Calculated properties

We ran LAK on r2SCAN geometries on an O atom (bonded to 2 Ga and 1 Zn; 3.41 Å from the defect) at an O vacancy holding two H (charge +2; as one H on metal and a hydroxyl; the missing O was bonded to 2 In, 1 Ga and 1 Zn; nearest metals Zn at 1.8 Å, Ga at 1.9 Å, In at 2.8 Å, In at 2.8 Å and In at 3.2 Å) in amorphous In-Ga-Zn oxide (In:Ga:Zn = 3:2:1) (remark: such values missed their lab check; a learned potential made the glass; the sign means little, as η is near 1) and found that its quadrupole coupling C_Q of ¹⁷O is 4.54 MHz.
When gaseous MgCp2(NH3) (name: amminebis(cyclopentadienyl)magnesium) is calculated with ωB97X-D3(BJ), the zero-point energy is 5.615 eV.
When interstitial oxygen just below the ruthenium (0001) surface (the most weakly bound atom of an adsorbed layer of 10.5 O atoms/nm² (6 per cell), with the others left on the surface, most stable site 2.15 to 4.3 Å deep) is calculated with BEEF-vdW on rescaled rev-vdW-DF2 geometries (remark: the same calculation in rev-vdW-DF2 missed its lab check on pure metals), the energy relative to O on the surface is 3.24 eV.
We ran HSE06 on r2SCAN geometries on a Ga atom (bonded to 5 O; 3.87 Å from the defect) at interstitial H (charge -1; as a hydroxyl; nearest metals Ga at 2.4 Å, Ga at 2.5 Å, Ga at 2.7 Å, Ga at 2.9 Å and Ga at 3.2 Å) in a-Ga2O3 (remark: such values missed their lab check; a learned potential made the glass; metals trap two of the electrons; includes a lasting rearrangement of the glass) and found that its quadrupole coupling C_Q of ⁷¹Ga is 16.5 MHz.
When the reaction Ni(acac)2(g) + 3 N2H4(g) → Ni(s) + 6 HCN(g) + 4 CO(g) + 10 H2(g) (acac: acetylacetonate) is calculated with r2SCAN+rVV10//rev-vdW-DF2 (remark: this method missed its lab check, putting depositions too far uphill), the electronic reaction energy is 15.24 eV, the reaction free energy with each gas at 1 bar (200 °C) is 1.60 eV, the reaction free energy with each gas at 1 bar (300 °C) is -0.65 eV and the reaction free energy with each gas at 1 bar (400 °C) is -2.92 eV.
We ran transition-state theory on HSE06-D3(BJ)//r2SCAN+rVV10 with a ωB97M-V cluster correction on the reaction O-H* + SiH3Cl → O-SiH3* + HCl (first ligand exchange) on α-cristobalite SiO2(101) surface with 4.9 single silanol groups/nm² (1.63 nm² cell) (remark: r2SCAN+rVV10 missed its lab check on barriers) and found that its log10 of the rate of crossing the barrier in s⁻¹ (from the gas at 1 Torr, per free site, 100 °C) is -5.0, its log10 of the rate of crossing the barrier in s⁻¹ (from the gas at 1 Torr, per free site, 200 °C) is -3.7, its log10 of the rate of crossing the barrier in s⁻¹ (from the gas at 1 Torr, per free site, 300 °C) is -2.8, its log10 of the rate of crossing the barrier in s⁻¹ (from the gas at 1 Torr, per free site, 400 °C) is -2.2, its log10 of the rate constant of crossing the barrier in s⁻¹ (from the adsorbed state, 100 °C) is 0.7 and its log10 of the rate constant of crossing the barrier in s⁻¹ (from the adsorbed state, 200 °C) is 3.0.
We ran RPBE at r2SCAN's lattice on C on O's site next to W on Hf's site in HfZrO4 [Pc] (polar orthorhombic phase, Hf and Zr in alternate (001) planes, charge -2, at a 4-fold site of O, C1 symmetry, local vibrational mode: the only one, mainly a stretch of W-C) (remark: its lab check passed, but had no case like this) and found that its harmonic wavenumber is 916 cm-1.
When Be migration by the vacancy mechanism in WSi2 [I4/mmm] (on Si's site, paired with a vacancy of Si, rich limits set by the pure elements or spontaneous vacancies, ignoring other compounds) is calculated with DFT (r2SCAN) (remark: this method missed its lab check; may not be converged with the cell's size; diffusion in real samples may be far faster), the activation energy of diffusion with equilibrium vacancies (W-rich) is 2.70 eV and the activation energy of diffusion with equilibrium vacancies (Si-rich) is 3.16 eV.